Simulation summary

We ran r²SCAN+rVV10 on the reaction OH* + AcOH → OAc* + H2O (surface group's replacement) on hydroxylated (0001) surface of wurtzite-type ZnO, bearing 5.6 bridging OH groups per square nanometre (1.08 nm² cell) (remark: the polar slab has an unscreened field; the product isn't quite the equation's) and found that its Zn-O bond length of the newly formed bond in the product is 1.98 Å.